First-principles data

[r2SCAN] InLuS₂ in R3̄m, rhombohedral: maximum eigenvalue of the hole effective-mass tensor = 0.66 m0, VB1–VB2 splitting at the VBM = 1.43 eV, closest approach in energy of the next band to the lowest conduction band in the vicinity of the CBM = 0.55 eV, minimum energy spacing between the highest and second-highest valence bands near the band edge = 1.34 eV
[r2SCAN] ZnLiGe in F4̄3m, cubic: density = 4.66 g cm⁻³, cohesive energy (E_coh) = 2.47 eV atom⁻¹, N(EF) = 0.372 per eV per atom
[r²SCAN+rVV10] ZnAl2Te in P4/mmm: average volume per atom = 21.1 Å^3/atom
[r2SCAN] ZrHfLiCsS₅ in Cm, monoclinic: electronic contribution to the dielectric constant = 4.94
[r2SCAN] Nb₂CSb₂ in R3̄m, rhombohedral: integrated solar absorptance A_sol of an optically flat surface = 42 %, −Re(ε)/Im(ε) at a wavelength of 633 nm = 0.00, reflectance R at λ = 633 nm = 54 %, light transmittance τv of a layer of thickness 10 nm under daylight illumination = 20 %
[r²SCAN+rVV10] Ag2GeP2 in I-42d: average volume per atom = 19.0 Å^3/atom
[r2SCAN] Li2Mg2In3P5 in I-4m2: clamped-ion permittivity ε∞ computed with the r2SCAN functional = 8.23
[r²SCAN+rVV10] NbTl₃S₄ in I4̄3m, cubic: conduction-band density of states effective mass = 5.89 m0, m*e along the lightest axis = 1.71 m0, electron effective mass in the heaviest direction = 1.71 m0, energy separation to the next conduction band at the CBM = 0.08 eV, valence-band DOS effective mass = 3.50 m0, lowest hole effective mass in any crystal direction = 0.95 m0
[optB88-vdW] ThTe3 in Cmcm: formation energy = -0.96 eV atom⁻¹
[r²SCAN+rVV10] FrH in Fm3̄m, cubic: total magnetic moment per atom = 0.00 μB per atom
[HSE06] PbPo in Fm-3m: computed smallest direct gap = 0.65 eV
[PBEsol] MgPd2Cd2 in I4/mmm: average volume per atom = 16.9 Å^3/atom
[r²SCAN with independent particles and HSE06's gap] rutile SnO2 in P42/mnm, gap: HSE06, wavelength: 589, thickness: 500: electronic contribution to the relative permittivity at the independent-particle level = 3.75; vs experiment: electronic permittivity = 4 (rutile)
[r2SCAN] PtSe in R-3: total magnetic moment per atom = 0.00 μB per atom
[r²SCAN+D4, averaged at 300 K] GaTeI in P3m1: direction-averaged hole mass = 1.60 m0
[PBEsol] half-Heusler ZnNiSb: bulk resistivity at room temperature = 7.7 μΩ·cm
[r²SCAN+rVV10] ordered MnSe₀.₇₅S₀.₂₅ in Pm3̄m, cubic: electron effective mass m* = 1.36 m0
[r2SCAN] defect chalcopyrite In₂CdTe₄ in I4̄, tetragonal: total magnetic moment per atom = 0.00 μB per atom
[a learned potential, on a structure that the potential relaxed and DFT didn't] RuReZrSc₅ in Cm, monoclinic: mean atomic volume of the structure optimised with a machine-learned potential and not with DFT = 20.79 Å^3/atom, MLIP formation energy (MLIP-relaxed structure, no DFT relaxation) = -0.166 eV atom⁻¹, energy relative to competing phases from a machine-learning potential, on a geometry optimized with the potential but not with DFT = 95 meV/atom
[r²SCAN+rVV10] SnPbMg₂Ba in P4/nmm, tetragonal: density = 5.76 g cm⁻³, energy relative to competing phases = -7 meV/atom, cohesive energy (E_coh) = 3.05 eV atom⁻¹, N(EF) = 0.22 per eV per atom
[r²SCAN+rVV10] Sr₂Li₃I₇ in C2/m, monoclinic: average volume per atom = 32.8 Å^3/atom
[r²SCAN+rVV10] AuCrS2 in R-3m: computed VBM–CBM gap = 1.10 eV
[PBEsol] RuCoBaSb₂ in I4̄m2, tetragonal: average volume per atom = 23.3 Å^3/atom
[r²SCAN+rVV10] MoP₂ in Cmc2₁, orthorhombic: maximum plasma frequency = 2.38 eV, maximum-to-median ratio of the three principal plasma frequencies = 1.2